a neutral S atom interacting with a neutral Ba atom in vacuum (lowest electronic state found, relative to the separated-atom limit) was studied in scalar-relativistic CCSD(T) (remark: not checked against measurements), where its two-body interaction energy at 0.9 Å separation equals 247.3 eV, its two-body interaction energy at 1 Å separation equals 170.0 eV, its two-body interaction energy at 1.1 Å separation equals 117.3 eV, its two-body interaction energy at 1.2 Å separation equals 80.19 eV, its two-body interaction energy at 1.3 Å separation equals 53.68 eV and its two-body interaction energy at 1.4 Å separation equals 35.25 eV.
Within scalar-relativistic PBE0, an isolated pair of neutral Y and Ta atoms (lowest electronic state found, relative to the separate atoms) (remark: not checked against measurements) is found to have a two-body interaction energy at 0.35 Å separation of 9606.8 eV, a two-body interaction energy at 0.4 Å separation of 6588.2 eV, a two-body interaction energy at 0.45 Å separation of 4639.6 eV, a two-body interaction energy at 0.5 Å separation of 3292.7 eV, a two-body interaction energy at 0.6 Å separation of 1719.9 eV and a two-body interaction energy at 0.7 Å separation of 974.3 eV.
Within scalar-relativistic MP2, a neutral Fe atom interacting with a neutral Mo atom in vacuum (lowest electronic state found, relative to the separated-atom limit) (remark: not checked against measurements) is found to have a two-body interaction energy at 0.7 Å separation of 527.5 eV, a two-body interaction energy at 0.8 Å separation of 289.7 eV and a two-body interaction energy at 0.9 Å separation of 163.9 eV.
a neutral Be atom interacting with a neutral Cr atom in vacuum (lowest electronic state found, relative to the separated-atom limit) was studied in scalar-relativistic MP2 (remark: not checked against measurements), where its two-body interaction energy at 1.3 Å separation equals 6.897 eV, its two-body interaction energy at 1.4 Å separation equals 5.283 eV, its two-body interaction energy at 1.5 Å separation equals 4.120 eV, its two-body interaction energy at 1.6 Å separation equals 2.701 eV, its two-body interaction energy at 1.8 Å separation equals 0.885 eV and its two-body interaction energy at 2 Å separation equals 0.012 eV.
Within scalar-relativistic Hartree-Fock, an isolated pair of neutral Na and W atoms (lowest electronic state found, relative to the separate atoms) (remark: not checked against measurements) is found to have a two-body interaction energy at 0.6 Å separation of 647.5 eV, a two-body interaction energy at 0.7 Å separation of 372.0 eV and a two-body interaction energy at 0.8 Å separation of 228.0 eV.
a neutral Zr atom interacting with a neutral Pt atom in vacuum (lowest electronic state found, relative to the separated-atom limit) was studied in scalar-relativistic Hartree-Fock (remark: not checked against measurements; lacks spin-orbit coupling, which matters here), where its two-body interaction energy at 1.1 Å separation equals 148.2 eV, its two-body interaction energy at 1.2 Å separation equals 91.89 eV, its two-body interaction energy at 1.3 Å separation equals 57.08 eV, its two-body interaction energy at 1.4 Å separation equals 35.25 eV, its two-body interaction energy at 1.5 Å separation equals 21.22 eV and its two-body interaction energy at 1.6 Å separation equals 12.41 eV.
Within scalar-relativistic LDA, a neutral Te atom interacting with a neutral Bi atom in vacuum (lowest electronic state found, relative to the separated-atom limit) (remark: not checked against measurements) is found to have a two-body interaction energy at 0.9 Å separation of 595.9 eV, a two-body interaction energy at 1 Å separation of 378.1 eV and a two-body interaction energy at 1.1 Å separation of 242.3 eV.
Within scalar-relativistic ωB97M-V, a neutral Tc atom interacting with a neutral Hf atom in vacuum (lowest electronic state found, relative to the separated-atom limit) (remark: not checked against measurements) is found to have a two-body interaction energy at 0.35 Å separation of 10340.1 eV, a two-body interaction energy at 0.4 Å separation of 7073.4 eV, a two-body interaction energy at 0.45 Å separation of 4945.9 eV, a two-body interaction energy at 0.5 Å separation of 3470.5 eV, a two-body interaction energy at 0.6 Å separation of 1820.5 eV and a two-body interaction energy at 0.7 Å separation of 1029.9 eV.
a neutral Ti atom interacting with a neutral Te atom in vacuum (lowest electronic state found, relative to the separated-atom limit) was studied in scalar-relativistic Hartree-Fock (remark: not checked against measurements), where its two-body interaction energy at 1.2 Å separation equals 82.92 eV, its two-body interaction energy at 1.3 Å separation equals 56.46 eV, its two-body interaction energy at 1.4 Å separation equals 38.97 eV, its two-body interaction energy at 1.5 Å separation equals 26.98 eV, its two-body interaction energy at 1.6 Å separation equals 18.35 eV and its two-body interaction energy at 1.8 Å separation equals 7.702 eV.
an isolated pair of neutral He and Rh atoms (lowest electronic state found, relative to the separate atoms) was studied in scalar-relativistic PBE0 (remark: not checked against measurements), where its two-body interaction energy at 1.3 Å separation equals 2.932 eV, its two-body interaction energy at 1.4 Å separation equals 1.716 eV, its two-body interaction energy at 1.5 Å separation equals 1.037 eV, its two-body interaction energy at 1.6 Å separation equals 0.675 eV, its two-body interaction energy at 1.8 Å separation equals 0.423 eV and its two-body interaction energy at 2 Å separation equals 0.348 eV.
Within scalar-relativistic PBE0, a neutral Si atom interacting with a neutral Cd atom in vacuum (lowest electronic state found, relative to the separated-atom limit) (remark: not checked against measurements) is found to have a two-body interaction energy at 0.5 Å separation of 1252.2 eV, a two-body interaction energy at 0.6 Å separation of 722.2 eV, a two-body interaction energy at 0.7 Å separation of 445.6 eV, a two-body interaction energy at 0.8 Å separation of 280.9 eV, a two-body interaction energy at 0.9 Å separation of 172.5 eV and a two-body interaction energy at 1 Å separation of 107.3 eV.
a neutral He atom interacting with a neutral N atom in vacuum (lowest electronic state found, relative to the separated-atom limit) was studied in scalar-relativistic MP2 (remark: not checked against measurements), where its two-body interaction energy at 2 Å separation equals 0.269 eV, its two-body interaction energy at 2.2 Å separation equals 0.120 eV, its two-body interaction energy at 2.4 Å separation equals 0.051 eV and its two-body interaction energy at 2.6 Å separation equals 0.020 eV.
an isolated pair of neutral Se and Kr atoms (lowest electronic state found, relative to the separate atoms) was studied in scalar-relativistic CCSD(T) (remark: not checked against measurements), where its two-body interaction energy at 1.2 Å separation equals 71.32 eV, its two-body interaction energy at 1.3 Å separation equals 47.83 eV, its two-body interaction energy at 1.4 Å separation equals 31.97 eV, its two-body interaction energy at 1.5 Å separation equals 21.31 eV, its two-body interaction energy at 1.6 Å separation equals 14.19 eV and its two-body interaction energy at 1.8 Å separation equals 6.348 eV.
a neutral H atom interacting with a neutral As atom in vacuum (lowest electronic state found, relative to the separated-atom limit) was studied in scalar-relativistic ωB97M-V (remark: not checked against measurements), where its two-body interaction energy at 0.25 Å separation equals 430.7 eV, its two-body interaction energy at 0.3 Å separation equals 280.8 eV, its two-body interaction energy at 0.35 Å separation equals 192.8 eV, its two-body interaction energy at 0.4 Å separation equals 138.2 eV, its two-body interaction energy at 0.45 Å separation equals 102.4 eV and its two-body interaction energy at 0.5 Å separation equals 77.59 eV.
Within scalar-relativistic r2SCAN, a neutral Si atom interacting with a neutral Br atom in vacuum (lowest electronic state found, relative to the separated-atom limit) (remark: not checked against measurements) is found to have a two-body interaction energy at 0.2 Å separation of 9269.9 eV, a two-body interaction energy at 0.25 Å separation of 5774.3 eV, a two-body interaction energy at 0.3 Å separation of 3750.7 eV, a two-body interaction energy at 0.35 Å separation of 2549.7 eV, a two-body interaction energy at 0.4 Å separation of 1811.0 eV and a two-body interaction energy at 0.45 Å separation of 1335.7 eV.
Within scalar-relativistic r2SCAN, a neutral Nb atom interacting with a neutral Tc atom in vacuum (lowest electronic state found, relative to the separated-atom limit) (remark: not checked against measurements; r2SCAN's free Tc atom has a configuration that isn't the lowest in CCSD(T)) is found to have a two-body interaction energy at 1.6 Å separation of 0.298 eV, a two-body interaction energy at 1.8 Å separation of -4.132 eV and a two-body interaction energy at 2 Å separation of -4.687 eV.